DFT results

| Crystal | Case | Method | Remark | Average ICOHP of the O-Nb bonds for added O coordinated to 4 Nb [eV] | Mean O-Nb bond order (ICOBI) for added O bonded to 4 Nb |
|---|---|---|---|---|---|
| initially clean NbN(100) with 10.3 nm⁻² N exchanged for O | simulation cell with a 0.78 nm² cross-section parallel to the surface | r²SCAN+rVV10 | a rebuilt layer, which a real surface needn't reach; from a provisional projection | -3.26 | 0.42 |